First-principles data

crystal, symmetry, system, theory, remark, result
MoNb2N3 (molybdenum niobium nitride), "Cm, No. 8", -, PBEsol, -, polycrystalline longitudinal elastic wave velocity vl 8.635 km s⁻¹; transverse sound velocity vt of the polycrystalline aggregate 5.035 km s⁻¹; Debye temperature from elastic constants 762.0 K
Sn2As2Te5, P-3m1, -1% biaxial strain in the (0001) plane, LDA, -, ΔE vs. the undeformed cell 1.533 meV per atom; average in-plane stress (tensile positive) -0.868 GPa
tetragonal tin monophosphide, -, -, r2SCAN, without LO-TO splitting, maximum zone-center phonon frequency (no LO-TO splitting) 251 1/cm
ordered InP0.2As0.4Sb0.4, "C2/m, No. 12", -, vdW-DF-cx, -, average DOS within approximately ±0.2 eV of the Fermi level 0.519 states/eV per atom
ordered Cd0.25Zn0.75Se0.75Te0.25, "Pmm2, No. 25", "+2.4% [010] uniaxial strain, lateral dimensions fixed", PBEsol, -, ΔE vs. the undeformed cell 4.128 meV per atom; axial stress under uniaxial loading (tensile positive) 2.159 GPa
GaAlS2, P-6m2, -, LDA, without LO-TO splitting, maximum zone-center phonon frequency (no LO-TO splitting) 498 1/cm
ordered Rb2Te0.5Se0.5S2, "Cm, No. 8", -, optB88-vdW, -, electron band mass 0.61 m₀
Be4CdTe5 (beryllium cadmium telluride), "I-4m2, No. 119", -1.6% uniaxial strain parallel to [001], PBEsol, without LO-TO splitting, maximum zone-center phonon frequency (no LO-TO splitting) 515 1/cm